First-principles data

[PBEsol] RaMg2SeS2 (Immm) (remark: without LO-TO splitting): maximum zone-center phonon frequency (no LO-TO splitting) = 302 1/cm